optB88-vdW predicts that a sheet of HfTiS4 has an ionization potential of 6.5 eV. revPBE+D3(BJ) gives Mg3CdS4 [P-43m] a volume of 23 Å³ per atom. GGA-PBE gives monoclinic HfSi5Ge6 [Cm] a mean distance from the Hf site to its 4 nearest neighbours of 2.634 Å. PW91 predicts that rhombohedral In7P3Sb4 [R3m] has a calculated band gap of 0.0 eV. GGA-PBE predicts that rhombohedral scandium gallium oxide (ScGaO3) [R32] (-1.2% biaxial strain in the (0001) plane) has a lowest optical phonon at the zone centre (negative if imaginary) of 160.6 cm⁻¹. PET-OMAD-S (machine-learned potential) gives an isolated sheet of tantalum disulfide (on the lattice of HfS2) a lowest optical phonon at the zone centre (negative if imaginary) of 170.8 cm⁻¹. PET-MAD-S 1.6+D3(BJ) (machine-learned potential) predicts that hexagonal tin germanide (SnGe3) [P-6m2] (+2% biaxial strain in the (0001) plane) has an energy relative to the unstrained cell of 7.170 meV/atom and a mean in-plane stress, positive in tension of 2.179 GPa. BLYP gives TiW2NbSi4 [Pmm2] (-1% uniaxial strain along [010]) (remark: doubtful: it relaxed to a cell whose proportions differ from the given one's by over 8%) a density of states within about 0.2 eV of the Fermi level of 0.578 states/eV per atom, an energy relative to the unstrained cell of 0.200 meV/atom and a uniaxial stress, positive in tension of -0.457 GPa. r²SCAN predicts that orthorhombic intermetallic CuIrAl [Pmmm] (remark: doubtful: it includes the strain energy of another functional's geometry) has an energy of formation of -0.3 eV per atom. MACE-MPA-0 (machine-learned potential) gives monoclinic intermetallic Hf4AgZnAl6 [C2/m] a shear modulus (Hill average) of 84.30 GPa and a Young's modulus (Hill average) of 210.2 GPa. PET-OMat-S (machine-learned potential) predicts that monoclinic zirconium tin selenide (ZrSnSe4) [P2/m] (remark: doubtful: it includes the strain energy of another functional's geometry) has an energy of formation of -0.8 eV per atom. SevenNet-l3i5 (machine-learned potential) gives monoclinic Si4GeC2Sn [Pm] (Pm order with 71% unlike pairs) a volume of 17 Å³ per atom. GGA-PBE predicts that hexagonal terbium cobalt arsenide (TbCoAs) [P63/mmc] has an energy of formation of -0.9 eV per atom. GGA-PBEsol gives Cs2AgYCl6 [P4/mmm] a hole mass (harmonic mean over directions) of 0.544 m_e, a shear modulus (Hill average) of 10.48 GPa, a Young's modulus (Hill average) of 27.12 GPa, an elastic constant C11 of 65.69 GPa and an elastic constant C12 of 15.86 GPa. MACE-MPA-0 (machine-learned potential) gives LuDyFe4 [F-43m] (+1.2% biaxial strain in the (001) plane) a volume of 16 Å³ per atom. MS2 predicts that HfTiC2 [R-3m] has a density of states within about 0.2 eV of the Fermi level of 0.133 states/eV per atom. MACE-MPA-0 (machine-learned potential) predicts that hexagonal lithium niobite [P63/mmc] (+1% biaxial strain in the (0001) plane, other dimensions held) has an energy relative to the unstrained cell of 2.961 meV/atom and a mean in-plane stress, positive in tension of 4.623 GPa. PET-OMat-S+D3(BJ) (machine-learned potential) predicts that SrTe2 [Pa-3] has a shear modulus (Hill average) of 4.22 GPa, a Young's modulus (Hill average) of 12.01 GPa, an elastic constant C11 of 34.36 GPa, an elastic constant C12 of 21.77 GPa, an elastic constant C44 of 3.21 GPa and a Poisson's ratio (Hill average) of 0.423. MACE-MPA-0 (machine-learned potential) predicts that beta-manganese dioxide (+2% uniaxial strain along [001], other dimensions held) has an energy relative to the unstrained cell of 3.947 meV/atom and a uniaxial stress, positive in tension of 6.308 GPa. PET-MAD-S 1.6 (machine-learned potential) gives SrMg2P2 [P-3m1] a volume of 23 Å³ per atom. GGA-PBEsol predicts that rhombohedral scandium gallium oxide (ScGa3O6) [R3] has a density of 5.701 g/cm³, a mean distance to the nearest neighbour of 1.946 Å, a lattice constant a of 5.084 Å, a lattice constant c of 13.67 Å and a mean distance from the Ga site to its 6 nearest neighbours of 2.015 Å. GLLB-SC predicts that monoclinic W3MoS5Se3 [Pm] has a hole mass (harmonic mean over directions) of 0.834 m_e. MACE-MPA-0+D3(BJ) (machine-learned potential) gives trigonal H2CdO2 [P-3m1] (-1.5% uniaxial strain along [0001]) a lowest optical phonon at the zone centre (negative if imaginary) of 230.3 cm⁻¹. r²SCAN predicts that orthorhombic hafnium zirconium nitride (HfZr4N5) [Immm] has an energy of formation of -2.0 eV per atom. PBE0@PBE gives SnGeN2 [Ima2] (-3% biaxial strain in the (010) plane) a calculated smallest direct gap of 2.526 eV. GGA-PBEsol gives ZrTi2O6 [C2] (-0.75% biaxial strain in the (100) plane) a longest distance from Zr to its first shell of neighbours of 1.957 Å. LDA predicts that TiVSi2 [Pmmm] has a density of states within about 0.2 eV of the Fermi level of 0.697 states/eV per atom and a mean Fermi velocity of 3.665 10⁵ m/s. GGA-PBE gives rhombohedral intermetallic PbSnBi2 [R3m] (at 4 GPa) a density of states within about 0.2 eV of the Fermi level of 0.493 states/eV per atom and a mean Fermi velocity of 10.37 10⁵ m/s. GGA-PBEsol predicts that SiS2 [P3221] has a calculated smallest direct gap of 2.394 eV. In experiments on GaP (F-43m) at ambient pressure, the electron mass is 0.34 m_e (minimum on [100] axis, liquid-helium temperature). GGA-PBEsol predicts that rhombohedral gallium phosphide [R-3m] (at 12 GPa) has a mean electron mass of 0.26 electron masses. rSCAN gives tetragonal barium aluminum zirconium oxide (BaAl2ZrO6) [I-42m] a volume of 11 Å³ per atom. MACE-MPA-0 (machine-learned potential) gives tetragonal Pb2SeTe [P4mm] (+1% uniaxial strain along [001], other dimensions held) an energy relative to the unstrained cell of 0.612 meV/atom and a uniaxial stress, positive in tension of 0.573 GPa.